First-principles data

With r2SCAN+rVV10, we obtain for a (001)-oriented surface of LaSbTe in I4/mmm an E_vac − EF of 5.5 eV.
With r2SCAN, we obtain for a (001)-oriented surface of BaPd2Ge in Pmmn an E_vac − EF of 1.6 eV.